compound & symmetry & functional & DOS within ~0.2 eV of E$_F$ [states/eV per atom] \\
\hline
BaSrCuSb$_2$ (barium strontium copper antimonide) & Cmc2$_1$ & DFT-r2SCAN & 0.593 \\